Computed values

crystal & space group & functional & remark & energy of mixing from GeTe and GeSe in the R3m structure [meV/atom] \\
\hline
ordered GeTe$_{0.5}$Se$_{0.5}$ & Pm & DFT-PBE & doubtful: it includes the strain energy of another functional's geometry & 15.97 \\